Simulation summary

Within DFT (r2SCAN), Co$_{3}$Cu$_{4}$ (11$\bar{2}$0) (R3m, No. 160) (5.0 Å film) is found to have a work function of 4.41 eV.